DFT results

Compound	System	Theory	Remark	Result
single indium vacancy near the interface of fully strained In0.5Ga0.5As on (001)-oriented InP	5.1 Å into the In0.5Ga0.5As from interface 1, site bonded to 4 As	r²SCAN	one site in one model; one charge is only metastable; the same calculation in HSE06 missed its lab check	-2/-3 trap level above the In0.5Ga0.5As valence band edge 0.41 eV
Si_Ga near the Al2O3/cation-terminated In0.5Ga0.5As(001) interface	3.7 Å below interface 1 on the In0.5Ga0.5As side, top Al2O3/cation-terminated In0.5Ga0.5As(001) interface	TASK	one site in one model; one charge is only metastable; includes a wider rearrangement of the stack; the same calculation in HSE06 missed its lab check	+1/0 trap level above the In0.5Ga0.5As valence band edge 0.95 eV; +1/-1 trap level above the In0.5Ga0.5As valence band edge 1.03 eV; 0/-1 trap level above the In0.5Ga0.5As valence band edge 1.11 eV